Computed values

Within r2SCAN, magnesium-doped GaN with a dopant concentration of 10^19 cm⁻³, grown at 1100 °C with anion share 1 and a hydrogen partial pressure of 10^0 bar (remark: hydrogen from H2 or its compound with the anion, whichever gives it the lower chemical potential) is found to have a Fermi level position at 300 K of 0.124 eV and an acceptor transition level relative to the VBM of 0.218 eV.